Computed values

V3WS6Te2 [P3m1, #156] by rVV10 => formation energy from the elements -0.71 eV/atom
GaZn2AuLa [I-4m2, #119] by PBEsol => formation energy from the elements -0.49 eV/atom
CuMg2Pt3 [P-3m1, #164] by OFR2 => formation energy from the elements -0.40 eV/atom
Zn2RuY3 [P4/mmm, #123] by PBEsol => formation energy from the elements -0.35 eV/atom
PbSi8C [R3m, #160] by PBEsol => formation energy from the elements 0.37 eV/atom
VZr2CN2 [Cm, #8] by BLYP (remark: doubtful: it includes the strain energy of another functional's geometry) => formation energy from the elements -0.98 eV/atom
Ni4AuCuSn2 [Amm2] by LDA => formation energy from the elements -0.15 eV/atom
AlNiZnHf [F-43m, #216] by LDA => formation energy from the elements -0.46 eV/atom
SnGe3S8 [C2/m] by HSE06+D3(BJ) => formation energy from the elements -0.45 eV/atom
Hg3NI3 [Pm, #6] by HSE06 => formation energy from the elements 0.06 eV/atom
InPt2Sc [P6_3/mmc, #194] by PBEsol => formation energy from the elements -0.89 eV/atom
VMg4PAs6 [Cm, #8] by HSE06 => formation energy from the elements -0.32 eV/atom
SnGe7C2 [I-4m2] by HSE06 => formation energy from the elements 0.59 eV/atom
Cs2N3I [P4/mbm] by LDA (remark: doubtful: it includes the strain energy of another functional's geometry) => formation energy from the elements -1.05 eV/atom
Y2VCu3 [R-3m] by HSE06 => formation energy from the elements -0.13 eV/atom
SnIn2STe2 [P3m1, #156] by PBEsol => formation energy from the elements -0.31 eV/atom
ZnPbCd2STe3 [Amm2, #38] by PET-OMat-S (machine-learned potential) => formation energy from the elements -0.35 eV/atom
RuNb4 [R-3m, #166] by r²SCAN => formation energy from the elements -0.21 eV/atom
Hf3N [P6_322, #182] by vdW-DF-C09 => formation energy from the elements -1.18 eV/atom
Mg6La4AgAu [Fmm2] by r²SCAN => formation energy from the elements -0.23 eV/atom
B6C [R-3m, #166] by SCAN (remark: doubtful: it includes the strain energy of another functional's geometry) => formation energy from the elements -0.06 eV/atom
Lu2SrBaSe6 [Cm, #8] by PBEsol => formation energy from the elements -1.65 eV/atom
AlZr2N [R-3m, #166] by BLYP => formation energy from the elements -1.04 eV/atom
Hf2CuGa [Fm-3m] by r²SCAN => formation energy from the elements -0.30 eV/atom
Mo2Nb3 [I4/mmm, #139] by r²SCAN => formation energy from the elements -0.12 eV/atom
BaSrZn2SiGe [P3m1] by LDA => formation energy from the elements -0.49 eV/atom
Ti3WTa2 [Amm2, #38] by PBEsol => formation energy from the elements 0.03 eV/atom
WPbF6 [Fm-3m, #225] by PBEsol => formation energy from the elements -2.24 eV/atom
NbTiN2 [Pmm2, #25] by HSE06 (remark: doubtful: it includes the strain energy of another functional's geometry) => formation energy from the elements -1.34 eV/atom
Al2ZnCuAu2Ti2 [P-4m2, #115] by LDA (remark: doubtful: it includes the strain energy of another functional's geometry) => formation energy from the elements -0.35 eV/atom
Li4HCl2Br [P2/m, #10] by vdW-DF-cx => formation energy from the elements -1.63 eV/atom
LaGaSi [Pmmm] by r²SCAN => formation energy from the elements -0.80 eV/atom